Calculated properties

According to r2SCAN+U, K3Ni2TaO6 in C2/m (remark: the magnetic order is undecided) has a net magnetization of 0.33 μ_B/atom. At the r²SCAN level, Co19Ir5 in P-6m2 shows a shear modulus of 83 GPa and an elastic modulus of 224 GPa.